Calculated properties

Task: estimate the r2SCAN+D3(BJ) result for trigonal As2 Bi4 Se3 (space group #164) (-1.5% axial strain in the [1-100] direction).
Answer: theoretical Eg 0.53 eV